vdW-DF2 run on BuSH adsorbed on bare cubic TaN(100), distorted, adsorbed as the whole molecule, 0.65 per square nanometre (remark: the thin slab distorts; the surface is metastable, as it has a lower form) finished: shortest bond from adsorbate S to surface Ta = 2.75 Å